Computed values

Calculations on a barium-on-lanthanum substitution (BaLa) in LaFeO3 perovskite (Pnma) (1/8 substitution) with HSE06 yield a mean density of states in a window of roughly ±0.4 eV centred on EF of 0.081 states/eV per atom, a spin polarization near EF of 100 %, a total spin magnetic moment of the cell of 39 μB and a largest on-site spin moment of 4.126 μB. Calculations on Ga substituting for Al (5-fold site) in LaCoAl6 (P4/mmm) (1 in 24) with r²SCAN+SOC yield a mean density of states in a window of roughly ±0.4 eV centred on EF of 0.378 states/eV per atom.